Computed values

Calculations on V₂CrB₆ [P6/mmm] with PBEsol yield an a-axis length of 5.138 Å, a cell parameter along the c axis of 2.990 Å, a density of 5.313 g/cm^3 and a mean nearest-neighbour (NN) spacing of 1.896 Å.
With HSE06, we obtain for Hf3Fe2Ni [I4/mmm] a formation enthalpy of -0.01 eV/atom.
Calculations on Cu2SnS2Te [Imm2] with MACE-MPA-0 (machine-learned potential) yield a mean atomic volume of 23.2 A^3/atom.
Calculations on WAs [I41md] (on the lattice of WP) with rMS-RPBEl yield a DOS within ~0.2 eV of E_F of 0.539 states/eV per atom and a ⟨v_F⟩ of 4.726 10⁵ m/s.
With BEEF-vdW, we obtain for ScIn₂SiS₂ [C2/c] (2 GPa) a DOS within ~0.4 eV of E_F of 0.237 states/eV per atom.
With WC, we obtain for BaHfPd₂Sb₂ [P3̄m1] a DOS within ~0.2 eV of E_F of 0.373 states/eV per atom.
With AM05+SOC, we obtain for ZrAu₂ [Cmmm] a DOS within ~0.4 eV of E_F of 0.577 states/eV per atom.
Calculations on VMoB₂ [Cm] with PBEsol yield a mean atomic volume of 9.6 A^3/atom.
With PET-OMat-S (machine-learned potential), we obtain for AgPtAu₆ [I4/mmm] (+0.75% equibiaxial strain in (110)) an elastic strain energy of 0.314 meV/atom and a half-trace of the in-plane stress tensor (compression negative) of 0.412 GPa.
With r2SCAN+D3(BJ), we obtain for C₆FI₂N₃O₆ [C2] (1 GPa) (remark: doubtful) an electron effective mass of 4.21 m0.
With BEEF-vdW, we obtain for Y₂Ru₃Au [R3̄m] a calculated E_gap of 0.00 eV.
Calculations on SrMg6Al2 [P4/mmm] (+1.5% biaxial strain in the (001) plane) with vdW-DF-cx (remark: doubtful) yield a DOS within ~0.2 eV of E_F of 0.390 states/eV per atom and an elastic strain energy of 1.805 meV/atom.
With PBEsol+DMFT, we obtain for NiSe₂ [C2/m] (+3.6% biaxial strain in (001), no Poisson relaxation) a calculated E_gap of 0.00 eV.
With PET-OMat-S (machine-learned potential), we obtain for Mo4IrRhCu2 [P4/mmm] (remark: without LO-TO splitting) a top zone-centre optical mode of 220 1/cm.
Calculations on ordered MgP₀.₅As₁.₅ [Cmc2₁] with GAM (remark: doubtful) yield a relative permittivity ε_r (electronic contribution, averaged over directions) of 11.30 and a static refractive index n(0) averaged over directions of 3.361.
Calculations on Zr2TiPt4Si4 [Immm] (+1.2% uniaxial strain along [010]) with HSE06 yield a calculated E_gap of 0.00 eV.
With HSE06, we obtain for Y₂SnTe₄ [P1] (atomic ordering with P1 symmetry) an E − E(C2/m ordering) of 2.880 meV/atom.
Calculations on GeSi12C [R3m] (+1.5% biaxial strain in the (0001) plane) with SCAN+rVV10 yield a DOS within ~0.4 eV of E_F of 0.044 states/eV per atom.
With AM05, we obtain for V2CoNiSi2 [P-4m2] (+1% biaxial strain in the (001) plane, other dimensions held) a DOS within ~0.2 eV of E_F of 1.107 states/eV per atom and a largest on-site spin moment of 0.001 Bohr magnetons.
Calculations on stannite CuMn₂InSe₄ (uniaxial [110] strain of +1%) with PBEsol+DMFT yield a calculated E_gap of 1.02 eV.
Calculations on Cu₂FeGaSe₄ [I4̄2m] with PBEsol yield a formation enthalpy of -0.28 eV/atom.
With GLLB-SC, we obtain for CaSn2O5 [C2/c] a hole eff. mass (directional harmonic avg.) of 2.181 m0.
Calculations on MgSn2I6 [C2/m] with rev-vdW-DF2 yield an incompressibility of 15 GPa.
Calculations on ordered Ta₁.₅Nb₁.₅W₂Mo₂ [Cmmm] with PET-OMat-S (machine-learned potential) yield a mean atomic volume of 16.9 A^3/atom.
With PBEsol, we obtain for ordered Hg₀.₂₅Zn₀.₇₅S [R3m] a θ_D^el of 279.1 K.
With PBEsol+D3(BJ), we obtain for La₂STeH₂ [P3̄m1] (+3% strain along [11̄00], no Poisson relaxation) (remark: doubtful) a hole eff. mass (directional harmonic avg.) of 0.626 m0.
Calculations on Cd5HgS3Te3 [Cm] with GLLB-SC yield a calculated E_gap of 0.86 eV.
Calculations on BaCdAsF [P4/nmm] with HSEsol yield a calculated minimum vertical band gap of 1.611 eV.
With N12, we obtain for La₄Zn₄InSn₃ [Pm] (remark: doubtful: it includes the strain energy of another functional's geometry) a formation enthalpy of -0.60 eV/atom.
Calculations on LiLuF4 [I41/a] with PET-MAD-S 1.6 (machine-learned potential) yield a formation enthalpy of -4.04 eV/atom.
Calculations on La₂CrRu₃P₄ [P4̄m2] with r2SCAN yield a mean atomic volume of 17.1 A^3/atom.
With HSE06+BSE, we obtain for RaCaScPO₆ [F4̄3m] an electron–hole binding energy of the lowest direct excitonic state of 0.770 eV, an energy of the lowest optically active exciton of 4.735 eV and a refractive index at λ = 589 nm from the Bethe–Salpeter equation of 2.070.